Compound & Symmetry & Theory & N-type doping limit below the conduction-band bottom [eV] \\
\hline
Li$_2$SnSe$_3$ & No. 9 & the study of doping limits (r2SCAN+rVV10, against HSE06's band edges) & -0.02 \\